r2SCAN+U gives Tl2PbVO4 (P21/m) a volume of 21.7 Å3/atom.